Simulation summary

According to r2SCAN+rVV10, an uncharged 180° domain wall in an SnS-type monolayer of SnS (at +4% strain along the armchair axis with the other axis held, started between two rows, two walls per 6 cells) (remark: not checked against measurements; the wall may be at a saddle, and functionals differ widely) has a DW energy E_DW (negative if the striped state is preferred) of 77.79 meV/Å and a peak polar displacement between the walls normalised to that of the uniformly polarised layer of 1.02.
According to PBEsol, an uncharged 180° domain wall in an NbOI2-type monolayer of NbOI2 (at +4% strain along the metal-oxygen chain axis with the other axis held, started within a pair of chains, two walls per 4 cells) (remark: not checked against measurements; the wall may be at a saddle, and functionals differ widely) has a DW energy E_DW (negative if the striped state is preferred) of 1.78 meV/Å, a wall width (from the steepest gradient between rows) of 3.1 Å and a peak polar displacement between the walls normalised to that of the uniformly polarised layer of 1.
At the LDA level, an uncharged 180° domain wall in an NbOI2-type monolayer of NbOBr2 (at +4% strain along the metal-oxygen chain axis with the other axis held, started within a pair of chains, two walls per 4 cells) (remark: not checked against measurements; the wall may be at a saddle, and functionals differ widely) shows a DW energy E_DW (negative if the striped state is preferred) of 1.77 meV/Å, a wall width (from the steepest gradient between rows) of 3.0 Å and a peak polar displacement between the walls normalised to that of the uniformly polarised layer of 1.
According to PBEsol, an uncharged 180° domain wall in a CuInP2S6-type monolayer of CuInP2Se6 (started between two rows of mobile ions, two walls per 4 cells) (remark: not checked against measurements; the wall may be at a saddle, and functionals differ widely) has a DW energy E_DW (negative if the striped state is preferred) of -11.65 meV/Å, a wall width (from the steepest gradient between rows) of 7.0 Å and a peak polar displacement between the walls normalised to that of the uniformly polarised layer of 1.06.
According to r2SCAN+rVV10, an uncharged 180° domain wall in an SnS-type monolayer of SnTe (at +2% strain along the armchair axis with the other axis held, started on a row with an upper metal, two walls per 10 cells) (remark: not checked against measurements; the wall may be at a saddle, and functionals differ widely) has a DW energy E_DW (negative if the striped state is preferred) of 30.62 meV/Å, a wall width (from the steepest gradient between rows) of 12.50 Å and a peak polar displacement between the walls normalised to that of the uniformly polarised layer of 0.91.
According to r2SCAN+rVV10, an uncharged 180° domain wall in a CuInP2S6-type monolayer of CuInP2S6 (at -2% biaxial strain, started between two rows of mobile ions, two walls per 4 cells) (remark: not checked against measurements; the wall may be at a saddle, and functionals differ widely) has a DW energy E_DW (negative if the striped state is preferred) of -9.14 meV/Å, a wall width (from the steepest gradient between rows) of 5.1 Å and a peak polar displacement between the walls normalised to that of the uniformly polarised layer of 1.01.
At the PBEsol level, an uncharged 180° domain wall in an SnS-type monolayer of SnSe (at +4% strain along the armchair axis with the other axis held, started between two rows, two walls per 10 cells) (remark: not checked against measurements; the walls overlap; the wall may be at a saddle, and functionals differ widely) shows a DW energy E_DW (negative if the striped state is preferred) of 15.36 meV/Å and a peak polar displacement between the walls normalised to that of the uniformly polarised layer of 0.84.
According to LDA, an uncharged 180° domain wall in an NbOI2-type monolayer of NbOCl2 (at +2% strain along the metal-oxygen chain axis with the other axis held, started between two pairs of chains, two walls per 4 cells) (remark: not checked against measurements; the wall may be at a saddle, and functionals differ widely) has a DW energy E_DW (negative if the striped state is preferred) of 0.49 meV/Å, a wall width (from the steepest gradient between rows) of 3.7 Å and a peak polar displacement between the walls normalised to that of the uniformly polarised layer of 1.
At the r2SCAN+rVV10 level, an uncharged 180° domain wall in an SnS-type monolayer of GeS (started between two rows, two walls per 10 cells) (remark: not checked against measurements; the wall may be at a saddle, and functionals differ widely) shows a DW energy E_DW (negative if the striped state is preferred) of 175.36 meV/Å, a wall width (from the steepest gradient between rows) of 2.1 Å and a peak polar displacement between the walls normalised to that of the uniformly polarised layer of 1.04.